First-principles data

| crystal | symmetry | case | functional | remark | result |
|---|---|---|---|---|---|
| NdNiAl$_{2}$ | Cmcm, No. 63 | uniaxially strained by -2% along [001] | PBEsol+DMFT | - | largest long-lived d-shell local moment in the paramagnetic state 0.022 Bohr magnetons; max. instantaneous d moment 0.978 Bohr magnetons; quasiparticle mass enhancement 1.041 |
| NbCo4Al3 | I4/mmm | - | PBEsol+DMFT | - | largest long-lived d-shell local moment in the paramagnetic state 0.339 Bohr magnetons; max. instantaneous d moment 1.699 Bohr magnetons; quasiparticle mass enhancement 1.643 |
| Mo4N3 | I4/mmm | - | PBEsol+DMFT | - | largest long-lived d-shell local moment in the paramagnetic state 0.215 Bohr magnetons; max. instantaneous d moment 1.732 Bohr magnetons; quasiparticle mass enhancement 1.198 |
| PdCuAsO | P4/nmm, No. 129 | - | PBEsol+DMFT | - | largest long-lived d-shell local moment in the paramagnetic state 0.392 Bohr magnetons; max. instantaneous d moment 0.862 Bohr magnetons; quasiparticle mass enhancement 1.769 |
| Co$_{3}$IrNi$_{4}$ | P4/mmm, No. 123 | - | PBEsol+DMFT | - | largest long-lived d-shell local moment in the paramagnetic state 1.280 Bohr magnetons; max. instantaneous d moment 1.762 Bohr magnetons; quasiparticle mass enhancement 2.838 |
| SrFeHgGa2 | P4/mmm | - | PBEsol+DMFT | not the ground state | largest long-lived d-shell local moment in the paramagnetic state 0.479 Bohr magnetons; max. instantaneous d moment 1.812 Bohr magnetons; quasiparticle mass enhancement 1.407 |
| TaCo | Pm-3m | -3% biaxial strain in the (001) plane | PBEsol+DMFT | not the ground state | largest long-lived d-shell local moment in the paramagnetic state 0.595 Bohr magnetons; max. instantaneous d moment 1.528 Bohr magnetons; quasiparticle mass enhancement 1.756 |
| Y$_{2}$CrAlO$_{6}$ | P4/mmm, No. 123 | - | PBEsol+DMFT | not the ground state | largest long-lived d-shell local moment in the paramagnetic state 2.802 Bohr magnetons; max. instantaneous d moment 2.966 Bohr magnetons |
| 2H delafossite CuCrO$_{2}$ | - | biaxially strained by +1.5% in the (0001) plane, cell otherwise fixed | PBEsol+DMFT | - | largest long-lived d-shell local moment in the paramagnetic state 2.931 Bohr magnetons; max. instantaneous d moment 3.070 Bohr magnetons |
| Ag$_{2}$Sb$_{2}$MnSe$_{6}$ | C2/c, No. 15 | - | PBEsol+DMFT | - | largest long-lived d-shell local moment in the paramagnetic state 4.202 Bohr magnetons; max. instantaneous d moment 4.285 Bohr magnetons |
| TiTa$_{2}$VS$_{8}$ | P2/m, No. 10 | - | PBEsol+DMFT | - | largest long-lived d-shell local moment in the paramagnetic state 1.567 Bohr magnetons; max. instantaneous d moment 2.238 Bohr magnetons; quasiparticle mass enhancement 2.402 |
| IrPtPd$_{4}$Au$_{2}$ | I4/mmm, No. 139 | - | PBEsol+DMFT | - | largest long-lived d-shell local moment in the paramagnetic state 0.052 Bohr magnetons; max. instantaneous d moment 0.737 Bohr magnetons; quasiparticle mass enhancement 1.045 |